Simulation summary

Q: What does LAK on r2SCAN geometries give for MgZnO2 (Pmc21) with In on 12.5% of the Zn sites (2.6×10²¹ cm⁻³) (ordered alloy, periodic array of neutral dopants, at the undoped r2SCAN lattice, no spin-orbit coupling) (remark: not checked against measurements)?
A: The folding-corrected band slope dE/dk at the Fermi surface relative to the undoped band's is 0.96, the Fermi-surface spectral weight of the unfolded band is 76 %, the In-projected weight of the band at E_F is 27 % and the host band weight on the substitution site before doping (at the Fermi surface) is 4.0 %.